First-principles data

Task: estimate the HSE06+D3(BJ) result for ScSb2Se2S2Br (C2/m, no. 12) (-2% uniaxial strain along [010]).
Answer: lowest ω_opt(Γ) (< 0 if imaginary) 54.61 1/cm

Task: estimate the PET-MAD-S 1.6 (machine-learned potential) result for Ca2Zn3S5 (R3m).
Answer: lowest ω_opt(Γ) (< 0 if imaginary) -25.04 1/cm

Task: estimate the r²SCAN result for AlMg2NaS4 (I-42m, no. 121) (+2.4% biaxial strain in the (100) plane, other dimensions held).
Answer: lowest ω_opt(Γ) (< 0 if imaginary) 119.3 1/cm, average ε_∞ 3.705 and direction-averaged n(0) 1.925

Task: estimate the PET-MAD-S 1.6+D3(BJ) (machine-learned potential) result for ordered Sn0.3Ge0.1Si0.6 (R3m, no. 160) (+3.38% shear strain between [0001] and [11-20]).
Answer: lowest ω_opt(Γ) (< 0 if imaginary) 39.63 1/cm

Task: estimate the GGA-PBEsol result for B2 VRu (Pm-3m) (-3% biaxial strain in the (111) plane).
Answer: lowest ω_opt(Γ) (< 0 if imaginary) 94.45 1/cm

Q: What does GGA-PBEsol give for La3Y3InGa2Ge3 (C2) (+3% biaxial strain in the (001) plane)?
A: The lowest ω_opt(Γ) (< 0 if imaginary) is 62.90 1/cm.

Q: What does PET-OMAD-S (machine-learned potential) give for Ta2NbCN2 (Pm)?
A: The lowest ω_opt(Γ) (< 0 if imaginary) is 137.6 1/cm.

Q: What does HSE give for BaSb2O6 (P4/mmm, no. 123)?
A: The lowest ω_opt(Γ) (< 0 if imaginary) is 124.3 1/cm.